Simulation summary

At the Boltzmann equation in r2SCAN, with Mg's mass set to 137.3 level, orthorhombic MgZr2O5 [Cmcm] (temperature: 600, mass of: Mg, mass: 137.3) shows a relative coherence contribution to the lattice thermal conductivity at 600 K (BTE, r2SCAN, one element's mass changed) of 18.50 %, a relative weight of four-phonon processes in the scattering of heat-conducting phonons at 600 K after changing the mass of one atomic species (r2SCAN Boltzmann transport) of 14.8 %, a Λ50 at 600 K (phonon BTE, r2SCAN, mass of one element changed) of 24.3 nm, a κL along a at 600 K (BTE, r2SCAN, one element's mass modified) of 3.90 W/(m K), a κl,b (600 K, BTE, r2SCAN, mass substitution on one element) of 3.15 W/(m K) and a lattice thermal conductivity along the c axis at 600 K (BTE, r2SCAN, one element's mass modified) of 3.29 W/(m K).

According to r2SCAN+rVV10, monoclinic Bi3AlS6 [P2_1/m] has a mass density of 5.78 g/cm^3, a formation energy ΔEcp relative to the most competing phases of 33 meV atom⁻¹ and an E_coh of 3.59 eV/atom.